DFT results

compound & system & theory & remark & out-of-plane IR intensity per cell [km/mol] \\
\hline
α-cristobalite SiO2(101) with 4.9 single silanols per nm² & band of the O-H stretch of hydrogen-bonded OH bonded to Si (one mode per cell) at the reacting site before the step O-Ru(C5H5)* + H2O + H2O → O-Ru(OH)* + CpH + H2O (earlier: RuCp2 binds at O-H and loses Cp as CpH), 1.6 nm² cell & r²SCAN+rVV10 & not checked against measurements & 19 \\